DFT results

monoclinic Hg2SeS in P21/m by r²SCAN+D3(BJ) => D_calc 8.150 g/cm^3, avg. NN distance rNN 2.411 angstrom, unit cell dimension a 4.362 angstrom, lattice parameter b 6.505 angstrom, c 7.356 angstrom, conventional-cell β 90.05 degrees
monoclinic Lu3ScGe4 in Cm by DFT (r2SCAN) => D_calc 8.710 g/cm^3, avg. NN distance rNN 2.744 angstrom, unit cell dimension a 8.239 angstrom, lattice parameter b 7.688 angstrom, c 5.575 angstrom, conventional-cell β 111.7 degrees
monoclinic YScTa2Ir4Sb3P in Pm by hybrid DFT (HSE06) => D_calc 11.48 g/cm^3, avg. NN distance rNN 2.585 angstrom, unit cell dimension a 6.237 angstrom, lattice parameter b 4.370 angstrom, c 8.811 angstrom, conventional-cell β 90.80 degrees
CaPdIn6 in P4/mmm by DFT (r2SCAN) => D_calc 6.831 g/cm^3, avg. NN distance rNN 2.873 angstrom, average distance d_avg from Pd to the 8 nearest atoms 2.787 angstrom
orthorhombic Fe5Ag4Ni in Pmmm by DFT-PBEsol => D_calc 9.445 g/cm^3, avg. NN distance rNN 2.557 angstrom, unit cell dimension a 2.640 angstrom, lattice parameter b 3.847 angstrom, c 13.32 angstrom, average distance d_avg from Ag to the 12 nearest atoms 2.692 angstrom
tetragonal In4GaAs5 in I4/m by DFT (r2SCAN) => D_calc 6.757 g/cm^3, avg. NN distance rNN 2.745 angstrom, unit cell dimension a 8.896 angstrom, c 5.612 angstrom, average distance d_avg from As to the 6 nearest atoms 2.812 angstrom
rhombohedral Zn2SnGeS6 in R3 by HSE06+D3 => D_calc 4.204 g/cm^3, avg. NN distance rNN 2.314 angstrom, unit cell dimension a 6.228 angstrom, c 18.15 angstrom, average distance d_avg from Ge to the 6 nearest atoms 2.403 angstrom, average distance d_avg from Sn to the 6 nearest atoms 2.536 angstrom
tetragonal Zr4MoGa3 in I4/mcm by DFT (r2SCAN) => D_calc 7.420 g/cm^3, avg. NN distance rNN 2.751 angstrom, unit cell dimension a 10.67 angstrom, c 5.272 angstrom, average distance d_avg from Mo to the 6 nearest atoms 2.667 angstrom